When Fe5 Ni3(001) surface (space group P4/mmm) is calculated with DFT (r2SCAN), the specific surface energy is 2.43 J/m^2.
We ran DFT (r2SCAN) on Nb1 O7 P1 Ti1 (space group P2_1) and found that its magnetic moment per atom is 0.00 μB per atom.
When interstitial O in Hf5Si3B (space group P63/mcm) is calculated with DFT (r2SCAN), the binding energy for single-O insertion is 2.65 eV, the relaxation volume of one O interstitial is 7.7 Å^3 and the change in total magnetic moment of the cell on adding one O atom is 0.00 Bohr magnetons.
When K3CuF6 (potassium hexafluorocuprate(III)) (space group P2_1/c) is calculated with DFT (r2SCAN), the crystal density is 3.07 g/cm³, the decomposition energy ΔE_d (compound minus competing phases) is -15 meV/atom and the energy of cohesion is 3.74 eV per atom.